Simulation summary

r²SCAN predicts that YCoGa₃Ge (space group I4mm) has a rigidity modulus of 57 GPa and an E of 143 GPa.
r²SCAN predicts that Zn₃Al₂S₆ (space group R3) has a rigidity modulus of 30 GPa and an E of 76 GPa.
r²SCAN gives Ca₃Ni₂O₇ (space group Cmc2₁) a rigidity modulus of 74 GPa and an E of 193 GPa.
r²SCAN gives Mn₃Fe₃Ga₂ (space group Pmmm) a rigidity modulus of 64 GPa and an E of 163 GPa.